Calculated properties

CoBe₃ (I4/mmm) by r2SCAN → V/N 8.3 Å3/atom